[r2SCAN ΔSCF on r2SCAN+rVV10 geometries] silanol-terminated SiO₂ (α-cristobalite, (101) face) with 4.9 single ≡Si–OH sites per nm², C atom (in C6H17HfN2S; bonded to 3 H and N; one of 2 alike) of the adsorbed product of the step O-Hf(NEtMe)3* + H2S → O-Hf(NEtMe)2(SH)* + HNEtMe (earlier: Hf(NEtMe)4 binds at O-H and loses NEtMe as HNEtMe), 0.61 nm⁻² coverage (remark: not checked against measurements; the product may have lower forms): core-level C 1s binding-energy shift relative to C bonded to 3 H and N in gaseous Hf(NEtMe)4, a mean over 4 such atoms = -0.19 eV, initial-state effect on the C 1s CLBE shift, referenced to C bonded to 3 H and N in Hf(NEtMe)4 vapor, mean over 4 such atoms = 0.19 eV, ΔEFS for C 1s relative to C bonded to 3 H and N in gaseous Hf(NEtMe)4, mean of 4 such atoms = -0.38 eV